Within r²SCAN, Co2Sc4Sn5 (P2/m) is found to have an atomic volume of 20.5 A^3/atom.
Within r²SCAN, ordered Ge0.5Si0.5 (P-3m1) is found to have an atomic volume of 21.4 A^3/atom.
CrMn2 (P-3m1) was studied in r²SCAN, where its atomic volume equals 14.6 A^3/atom.
Within r²SCAN, Cu2Sc8Zn (C2/m) is found to have an atomic volume of 20.9 A^3/atom.
AmKSe4 (P4/nbm) was studied in r²SCAN+rVV10, where its atomic volume equals 27.1 A^3/atom.
SrAs2S4 (Cc) was studied in r²SCAN+rVV10, where its atomic volume equals 25.5 A^3/atom.
InAl2N3 (Cmc21) was studied in r²SCAN, where its atomic volume equals 11.9 A^3/atom.
IrPd2Sc3 (Cmmm) was studied in r²SCAN, where its atomic volume equals 17.4 A^3/atom.